We ran HSE on NbMo2CrN4 (P3m1) and found that its DOS near E_F (about ±0.4 eV) is 0.381 states/eV per atom. When L10 TaIr is calculated with r2SCAN+SOC, the enthalpy of formation is -0.65 eV per atom. We ran r²SCAN on a neutral Al vacancy in PtPdAl (Pnma) (24-atom cell) and found that its DOS near E_F (about ±0.4 eV) is 0.358 states/eV per atom. When Ta2WTiC4 (I-4m2) is calculated with GGA-PBEsol, the lowest zone-center optical phonon frequency (negative if imaginary) is 130.4 1/cm. We ran r2SCAN+D3(BJ)+SOC on Hf(Ti) (next to 1 Ru) in Ti4TaRu (C2/m) (substituted fraction x = 1/24) and found that its DOS near E_F (about ±0.4 eV) is 1.067 states/eV per atom. We ran HSEsol on a perovskite NaCoF3(100) slab (11.2-Å-thick slab) (remark: not the ground state) and found that its max. atomic spin moment m_s is 2.729 μB. When LaAsO4 (I41/a) is calculated with mBEEF, the theoretical largest gap near E_F is 4.856 eV and the theoretical energy gap between occupied and unoccupied states is 4.856 eV. When the (11-20) surface of CdZn3Se3Te (P3m1) (4.1 Å film) is calculated with HSE, the surface energy γ is 0.16 J m⁻². When a BaAg2HfSe4(001) slab (I222) (12.7-Å-thick slab) is calculated with HSE, the CBM depth below vacuum is 3.42 eV. We ran MACE-MPA-0 (machine-learned potential) on Mn6In3GaAl2 (Cm) (remark: doubtful: it relaxed to a cell whose proportions differ from the given one's by over 8%) and found that its enthalpy of formation is 0.02 eV per atom. We ran GGA-PBEsol on Sc4AsTe2Se2 (C2/m) and found that its DOS near E_F (about ±0.4 eV) is 0.337 states/eV per atom, its G_H is 40.16 GPa, its E_Hill is 98.29 GPa, its max. Γ phonon freq. (computed cell) is 248.9 1/cm, its Sc4AsSe4–Sc4AsTe4 mixing energy (I4/m endmembers as reference) is 20.67 meV per atom and its Poisson's ratio (Voigt–Reuss–Hill average) is 0.224. We ran GGA-PBEsol on Cu(Pt) (next to 8 Pt and 4 V) in TiVPt6 (P4/mmm) (substituted fraction x = 1/24) and found that its ΔE_sub is 0.58 eV.